{"formula": "ZnYPO", "sg": "R-3m, No. 166", "case": "+6.75% [1-100]/[11-20] shear strain", "xc": "PBEsol", "remark": "without LO-TO splitting", "highest-frequency Γ mode without LO–TO splitting [cm-1]": 459}
{"formula": "SnHf2S4TeSe", "sg": "Cm, No. 8", "case": "+3.38% [100]/[010] shear strain", "xc": "r2SCAN+D3(BJ)", "remark": "without LO-TO splitting", "highest-frequency Γ mode without LO–TO splitting [cm-1]": 319}
{"formula": "Ag2HgGeSe2Te2", "sg": "Fmm2", "case": "+1.5% uniaxial strain along [100]", "xc": "r²SCAN", "remark": "without LO-TO splitting", "highest-frequency Γ mode without LO–TO splitting [cm-1]": 239}
{"formula": "Ge6SiC", "sg": "R3m, No. 160", "case": "under uniaxial strain of +1% in the [0001] direction, other dimensions fixed", "xc": "r²SCAN", "remark": "without LO-TO splitting", "highest-frequency Γ mode without LO–TO splitting [cm-1]": 728}
{"formula": "Cu2InGaSe2Te2", "sg": "C2", "case": "-3% biaxial strain in the (001) plane", "xc": "r²SCAN", "remark": "without LO-TO splitting", "highest-frequency Γ mode without LO–TO splitting [cm-1]": 231}
{"formula": "Ag2KCsO4", "sg": "C2, No. 5", "case": "-1% isotropic strain within the (001) plane", "xc": "r2SCAN+D3(BJ)", "remark": "without LO-TO splitting", "highest-frequency Γ mode without LO–TO splitting [cm-1]": 598}
{"formula": "L10 PtCo", "sg": "P4/mmm, No. 123", "xc": "LDA", "remark": "without LO-TO splitting", "highest-frequency Γ mode without LO–TO splitting [cm-1]": 234}
{"formula": "SeTe2", "sg": "P1", "case": "+1% biaxial strain in the (001) plane", "xc": "rVV10", "remark": "without LO-TO splitting", "highest-frequency Γ mode without LO–TO splitting [cm-1]": 156}
{"formula": "PtV2", "sg": "Fmmm, No. 69", "case": "lattice fixed to that of V2Ni", "xc": "HISS", "remark": "without LO-TO splitting", "highest-frequency Γ mode without LO–TO splitting [cm-1]": 401}
{"formula": "Al3B3As4Sb2", "sg": "P3m1, No. 156", "case": "-0.75% isotropic strain within the (0001) plane", "xc": "r²SCAN", "remark": "without LO-TO splitting", "highest-frequency Γ mode without LO–TO splitting [cm-1]": 618}
{"formula": "TiRu2RhAl2", "sg": "Cmmm", "case": "+2.4% uniaxial strain along [010]", "xc": "HSE06", "remark": "without LO-TO splitting", "highest-frequency Γ mode without LO–TO splitting [cm-1]": 342}
{"formula": "MoWV2", "sg": "Fm-3m, No. 225", "case": "under 6 GPa", "xc": "HSEsol", "remark": "without LO-TO splitting", "highest-frequency Γ mode without LO–TO splitting [cm-1]": 320}
{"formula": "Sn8PtHg3", "sg": "Pm-3m, No. 221", "xc": "r²SCAN", "remark": "without LO-TO splitting", "highest-frequency Γ mode without LO–TO splitting [cm-1]": 128}
{"formula": "cubic diamond (C)", "xc": "r²SCAN", "remark": "without LO-TO splitting", "highest-frequency Γ mode without LO–TO splitting [cm-1]": 1323, "expt.": "highest zone-centre phonon = 1332 cm⁻¹ (diamond, single crystal, Raman)"}
{"formula": "CdCaAsH", "sg": "P63mc, No. 186", "xc": "PBEsol+D3(BJ)-ATM", "remark": "without LO-TO splitting", "highest-frequency Γ mode without LO–TO splitting [cm-1]": 1372}
{"formula": "Ir5Ru", "sg": "Cmmm, No. 65", "case": "+3% isotropic strain within the (001) plane", "xc": "SevenNet-l3i5 (machine-learned potential)", "remark": "without LO-TO splitting", "highest-frequency Γ mode without LO–TO splitting [cm-1]": 215}
{"formula": "AuCl", "sg": "I41/amd, No. 141", "case": "-1.5% isotropic strain within the (001) plane", "xc": "PBEsol", "remark": "without LO-TO splitting", "highest-frequency Γ mode without LO–TO splitting [cm-1]": 330}
{"formula": "Zn2CdSe3", "sg": "Imm2, No. 44", "xc": "r²SCAN", "remark": "without LO-TO splitting", "highest-frequency Γ mode without LO–TO splitting [cm-1]": 216}
{"formula": "SnCu3", "sg": "P63/mmc, No. 194", "case": "-1.5% isotropic strain within the (11-20) plane", "xc": "r²SCAN", "remark": "without LO-TO splitting", "highest-frequency Γ mode without LO–TO splitting [cm-1]": 237}
{"formula": "Al6PdCa", "sg": "P4/mmm, No. 123", "xc": "HSE06", "remark": "without LO-TO splitting", "highest-frequency Γ mode without LO–TO splitting [cm-1]": 408}
{"formula": "Ba2IrH5", "sg": "I4mm", "xc": "PET-OMAD-S (machine-learned potential)", "remark": "without LO-TO splitting", "highest-frequency Γ mode without LO–TO splitting [cm-1]": 1871}
{"formula": "Hf2IrCo3", "sg": "R-3m", "xc": "r²SCAN", "remark": "doubtful: the cells may be in different spin or electronic states, so their differences needn't come from the stated change; without LO-TO splitting", "highest-frequency Γ mode without LO–TO splitting [cm-1]": 331}
{"formula": "Ga2VTa", "sg": "Amm2, No. 38", "xc": "rev-vdW-DF2", "remark": "without LO-TO splitting", "highest-frequency Γ mode without LO–TO splitting [cm-1]": 281}
{"formula": "Cd3MgS4", "sg": "P3m1, No. 156", "xc": "r²SCAN", "remark": "without LO-TO splitting", "highest-frequency Γ mode without LO–TO splitting [cm-1]": 362}